Task: estimate the MACE-MPA-0 (machine-learned potential) result for Ga3AlN3As (No. 8).
Answer: lowest optical phonon at the zone centre (negative if imaginary) 88.63 cm⁻¹